r²SCAN+rVV10 predicts that the (131) surface of SrNiSn2 (Cmcm) (no spin) has an E_surf of 0.93 J m-2.
r²SCAN+U gives clinopyroxene NaCrGe₂O₆ (110) an E_surf of 1.03 J m-2.